Simulation summary

Mg2CdAuZn4 (space group No. 6) was studied in r²SCAN, where its mean distance d_avg of the 17 nearest atoms from the Mg site equals 3.238 Å.